Simulation summary

Task: estimate the DFT-r2SCAN result for InZn₂PN₄ (space group #31).
Answer: density 6.00 g/cm3, decomposition energy (negative if stable) -23 meV/atom and atomization energy per atom 3.94 eV/atom